First-principles data

reaction of TaCl5 with SiH4 to form Ta(SiH3)Cl4 and HCl in the gas phase by ωB97X-D3(BJ) -> Ta-Cl distance (reacting bond in the first reactant) 2.27 Å, Ta-Cl Mayer bond order (reacting bond in the first reactant) 1.22, Hirshfeld charge on the Ta in the first reactant 0.61 e, H-Si distance (reacting bond in the second reactant) 1.48 Å, H-Si Mayer bond order (reacting bond in the second reactant) 0.96
gaseous TaCl2⁺, triplet, cation of: tantalum dichloride by ωB97X-D3(BJ) -> Ta-Cl distance (center to ligand) 2.198 Å, Cl-Ta-Cl angle 122 degrees
transition state of the gas-phase ligand exchange TaCl5 + SiH3N(CH3)2 → Ta(N(CH3)2)Cl4 + SiH3Cl, singlet reaction channel by ωB97X-D3(BJ) -> Ta-Cl distance (breaking bond) 2.60 Å, Ta-Cl Mayer bond order (breaking bond) 0.47, Si-N distance (breaking bond) 2.26 Å, Si-N Mayer bond order (breaking bond) 0.38, Ta-N distance (forming bond) 2.11 Å, Ta-N Mayer bond order (forming bond) 0.76
the product complex of the gas-phase ligand exchange Ta(CH3)3Cl2 + Al(CH3)3 → Ta(CH3)4Cl + Al(CH3)2Cl, singlet by ωB97X-D3(BJ) -> Ta-Cl distance (bond that the reaction breaks) 2.61 Å, Ta-Cl Mayer bond order (bond that the reaction breaks) 0.48, Al-C distance (bond that the reaction breaks) 3.82 Å, Al-C Mayer bond order (bond that the reaction breaks) 0.00, Ta-C distance (bond that the reaction forms) 2.17 Å, Ta-C Mayer bond order (bond that the reaction forms) 1.14
an intermediate of the gas-phase ligand exchange TaCl5 + BH3 → TaHCl4 + BH2Cl, singlet, with both the old and the new bonds by ωB97X-D3(BJ) -> Ta-Cl distance (bond that the reaction breaks) 2.47 Å, Ta-Cl Mayer bond order (bond that the reaction breaks) 0.63, B-H distance (bond that the reaction breaks) 1.28 Å, B-H Mayer bond order (bond that the reaction breaks) 0.55, Ta-H distance (bond that the reaction forms) 1.96 Å, Ta-H Mayer bond order (bond that the reaction forms) 0.37
pre-reactive complex in the gas-phase reaction of TaCl5 with HN(CH3)2 forming Ta(N(CH3)2)Cl4 and HCl, spin singlet by ωB97X-D3(BJ) -> Ta-Cl distance (bond that the reaction breaks) 2.34 Å, Ta-Cl Mayer bond order (bond that the reaction breaks) 1.08, H-N distance (bond that the reaction breaks) 1.02 Å, H-N Mayer bond order (bond that the reaction breaks) 0.94, Ta-N distance (bond that the reaction forms) 2.36 Å, Ta-N Mayer bond order (bond that the reaction forms) 0.43